According to r²SCAN+rVV10, H2 adsorbed on a full inhibitor layer of HCOOH (bound by HCOOH + OH* → CHO2* + H2O; 1.4 per nm²) on model SiOCH: methylated a-SiO₂, 2.8 Si-CH₃ nm⁻², 1.4 OH nm⁻² (1.45 nm² of surface per supercell) (remark: this method missed its lab check on layers' densities and losses; one patch of a glass that a learned potential made; the slab may have a lower form) has a molecular ΔE_ads (negative for binding) of -0.07 eV.